First-principles data

Crystal & Symmetry & Method & Result \\
\hline
AsCoMo & Pnma & r²SCAN & D$_{calc}$ 9.58 g/cm³; ΔE vs. competing phases 94 meV/atom; energy of cohesion 4.53 eV atom⁻¹; N(E$_F$) 0.27 per eV per atom \\
GaHf$_4$N$_2$ & Cmcm & GGA-PBEsol & D$_{calc}$ 13.11 g/cm³; ΔE vs. competing phases 39 meV/atom; N(E$_F$) 0.33 per eV per atom \\
MnPdSb$_2$Ti$_2$ & R3m & r²SCAN & D$_{calc}$ 7.21 g/cm³; ΔE vs. competing phases 30 meV/atom; energy of cohesion 4.16 eV atom⁻¹; N(E$_F$) 0.36 per eV per atom \\
Ru$_3$Ta & P-6m2 & r²SCAN & D$_{calc}$ 13.73 g/cm³; ΔE vs. competing phases 311 meV/atom; energy of cohesion 6.67 eV atom⁻¹; N(E$_F$) 0.95 per eV per atom \\
CaGeMg$_3$N$_4$ & Cm & r²SCAN & D$_{calc}$ 3.49 g/cm³; ΔE vs. competing phases 47 meV/atom; energy of cohesion 4.22 eV atom⁻¹ \\
Al$_2$Pd$_3$ & I4/mmm & r²SCAN & D$_{calc}$ 8.67 g/cm³; ΔE vs. competing phases 18 meV/atom; energy of cohesion 4.75 eV atom⁻¹; N(E$_F$) 0.30 per eV per atom \\
CuSeY$_2$ & Cmcm & r²SCAN & D$_{calc}$ 5.78 g/cm³; ΔE vs. competing phases 13 meV/atom; energy of cohesion 4.81 eV atom⁻¹; N(E$_F$) 0.52 per eV per atom \\
CuHoS$_2$ & Pnma & r²SCAN & D$_{calc}$ 5.97 g/cm³; ΔE vs. competing phases -11 meV/atom \\
HgNa$_2$O$_2$ & I4/mmm & r²SCAN & D$_{calc}$ 6.06 g/cm³; ΔE vs. competing phases -143 meV/atom; energy of cohesion 2.87 eV atom⁻¹ \\
Au$_3$CaLi$_2$ & P6$_3$/mmc & r²SCAN & D$_{calc}$ 9.56 g/cm³; ΔE vs. competing phases 8 meV/atom; energy of cohesion 3.22 eV atom⁻¹; N(E$_F$) 0.30 per eV per atom \\
Cu$_2$GaInS$_4$ & I-42m & r²SCAN & D$_{calc}$ 4.61 g/cm³; ΔE vs. competing phases 3 meV/atom; energy of cohesion 3.77 eV atom⁻¹ \\
GaSiTe & R-3m & r2SCAN+rVV10 & D$_{calc}$ 4.69 g/cm³; ΔE vs. competing phases 25 meV/atom; energy of cohesion 3.70 eV atom⁻¹ \\
La$_3$SbSe$_6$ & Cmc2$_1$ & r2SCAN+rVV10 & D$_{calc}$ 5.56 g/cm³; ΔE vs. competing phases 63 meV/atom; energy of cohesion 4.95 eV atom⁻¹ \\
molybdenum diphosphide & Cmc2$_1$ & r²SCAN & D$_{calc}$ 5.92 g/cm³; ΔE vs. competing phases -20 meV/atom; energy of cohesion 4.69 eV atom⁻¹; N(E$_F$) 0.17 per eV per atom \\
BeO$_2$Zn & Pna2$_1$ & r2SCAN+rVV10 & D$_{calc}$ 4.94 g/cm³; ΔE vs. competing phases 23 meV/atom; energy of cohesion 5.14 eV atom⁻¹ \\
O$_{24}$Pb$_7$PdZr$_8$ & Cm & B3LYP & D$_{calc}$ 7.40 g/cm³; ΔE vs. competing phases 96 meV/atom \\
Al$_3$ZnZr$_2$ & R-3m & r²SCAN & D$_{calc}$ 5.27 g/cm³; ΔE vs. competing phases -20 meV/atom; energy of cohesion 4.52 eV atom⁻¹; N(E$_F$) 0.42 per eV per atom \\
Ac$_4$GeTe$_3$ & Cmmm & GGA-PBEsol & D$_{calc}$ 7.94 g/cm³; ΔE vs. competing phases 4 meV/atom; N(E$_F$) 0.40 per eV per atom \\
Mo$_2$Nb$_2$W & Cmcm & r²SCAN & D$_{calc}$ 11.28 g/cm³; ΔE vs. competing phases 23 meV/atom; energy of cohesion 6.51 eV atom⁻¹; N(E$_F$) 0.52 per eV per atom \\
C$_2$Hf$_3$Sb & P6$_3$/mmc & r²SCAN & D$_{calc}$ 12.04 g/cm³; ΔE vs. competing phases 4 meV/atom; energy of cohesion 7.07 eV atom⁻¹; N(E$_F$) 0.32 per eV per atom \\
NPSc$_3$ & Pnma & r²SCAN & D$_{calc}$ 3.77 g/cm³; ΔE vs. competing phases 86 meV/atom; energy of cohesion 5.56 eV atom⁻¹; N(E$_F$) 0.47 per eV per atom \\
Be$_7$CrSb$_{16}$Sn$_8$ & I-4 & HSEsol & D$_{calc}$ 5.64 g/cm³; ΔE vs. competing phases 43 meV/atom \\
W8Mo & I4/mmm & r²SCAN & D$_{calc}$ 18.24 g/cm³; ΔE vs. competing phases 8 meV/atom; energy of cohesion 7.72 eV atom⁻¹; N(E$_F$) 0.38 per eV per atom \\
GeRhSc & P-62m & r²SCAN & D$_{calc}$ 7.44 g/cm³; ΔE vs. competing phases -64 meV/atom; energy of cohesion 5.50 eV atom⁻¹; N(E$_F$) 0.33 per eV per atom \\
InS$_3$Si & P-31m & r2SCAN+rVV10 & D$_{calc}$ 3.63 g/cm³; ΔE vs. competing phases -1 meV/atom; energy of cohesion 4.07 eV atom⁻¹ \\
SmZn$_{12}$ & I4/mmm & r²SCAN & D$_{calc}$ 7.83 g/cm³; ΔE vs. competing phases 8 meV/atom; N(E$_F$) 0.18 per eV per atom \\
Cu$_2$GeSTe$_2$ & Imm2 & HSE & D$_{calc}$ 5.62 g/cm³; ΔE vs. competing phases 67 meV/atom \\
B$_2$CrTi$_2$ & P4/mbm & r²SCAN & D$_{calc}$ 5.23 g/cm³; ΔE vs. competing phases 42 meV/atom; energy of cohesion 5.72 eV atom⁻¹; N(E$_F$) 0.41 per eV per atom \\
Ba12La8Ti8TaNb7O60 & P3m1 & r²SCAN & D$_{calc}$ 6.36 g/cm³; ΔE vs. competing phases 29 meV/atom; energy of cohesion 6.69 eV atom⁻¹ \\
AgBa$_3$Sn$_3$ & Imm2 & r2SCAN+rVV10 & D$_{calc}$ 5.68 g/cm³; ΔE vs. competing phases 48 meV/atom; energy of cohesion 3.60 eV atom⁻¹; N(E$_F$) 0.34 per eV per atom \\
BiCu$_3$S$_4$ & Pmn2$_1$ & r²SCAN & D$_{calc}$ 5.44 g/cm³; ΔE vs. competing phases 39 meV/atom; energy of cohesion 3.51 eV atom⁻¹; N(E$_F$) 0.78 per eV per atom \\
Ca$_4$Sb$_2$Te & I-42d & r²SCAN & D$_{calc}$ 4.14 g/cm³; ΔE vs. competing phases -15 meV/atom; energy of cohesion 3.68 eV atom⁻¹ \\